Simulation summary

With r2SCAN, we obtain for Al3CZr3 (No. 227) a density of 5.12 g/cm³, an energy above competing phases of 79 meV/atom, a cohesive energy of 5.70 eV/atom and a states at Fermi level of 0.76 per eV per atom.
With r2SCAN, we obtain for Cd2Li2O3 (No. 166) a density of 6.21 g/cm³, an energy above competing phases of 0 meV/atom and a cohesive energy of 3.54 eV/atom.
With r2SCAN, we obtain for O12Sc4Ti3 (No. 148) a magnetic moment of 0.0 μB/atom.
With r2SCAN, we obtain for CeLaN2 (No. 166) (remark: the magnetic order is undecided) a magnetic moment of 0.0 μB/atom.